Simulation summary

At the optB88-vdW//rev-vdW-DF2 level, CH₃NC(CH₂)NCH₃ on the (101̄1) surface of ruthenium (remark: the same calculation in rev-vdW-DF2 missed its lab check) shows a formation energy (gas-phase references: CH₄, NH₃, H₂) of 2.53 eV.

According to r²SCAN+rVV10//rev-vdW-DF2, Mo(NH2)F4 adsorbed on Mo/N-terminated β-Mo2N(001) (remark: the same calculation in rev-vdW-DF2 missed its lab check; may include the slab's own magnetism) has an E_f (vs. Mo(s), HF(g), NH₃(g), H₂(g)) of -7.20 eV.